formula	case	theory	remark	solute binding energy at the most stable site relative to a substitutional site in bulk Ir, negative if bound [eV]
P segregated at the Σ7 (321)[-111] symmetric tilt grain boundary in fcc Ir	one solute atom per 0.83 nm²	r2SCAN	this method missed its lab check	-2.00